Crystal & Case & Functional & Remark & ΔE vs. Pca2_1 [meV per formula unit] \\
\hline
antipolar o-ZrO$_2$ (Pbca) with 3.12% of cation sites occupied by Ga and 3.12% by Ta & zero external stress, random alloy modelled by one Zr$_{30}$GaTaO$_{64}$ SQS & HSE06 on r2SCAN+rVV10 geometries & not checked against measurements & -0.5 \\
P21/c Hf$_{0.5}$Zr$_{0.5}$O$_2$ co-doped with 12.5% La and 6.25% Ti on the cation sublattice, charge-compensated by vacancies on 3.12% of O sites & zero external stress, random alloy modelled by one Hf$_{13}$Zr$_{13}$La$_4$Ti$_2$O$_{62}$ SQS & r2SCAN meta-GGA & not checked against measurements & -12.5 \\
t-phase (P42/nmc) Hf$_{0.5}$Zr$_{0.5}$O$_2$ with Al dopants on 6.25% of cation sites and both compensating (1.56%) and uncompensated (3.12%) vacancies on the O sublattice & zero external stress, random alloy modelled by one Hf$_{15}$Zr$_{15}$Al$_2$O$_{61}$ SQS & HSE06 on r2SCAN+rVV10 geometries & the same calculation in r2SCAN+rVV10 missed its lab check & 20.1 \\
monoclinic (P21/c) HfO$_2$:Zr, 75% cation substitution, dopants in successive adjacent cation planes perpendicular to the polar phase's c direction & variable-cell relaxation to zero stress, Zr$_{24}$Hf$_8$O$_{64}$ supercell & r2SCAN+rVV10 & not checked against measurements & -36.4 \\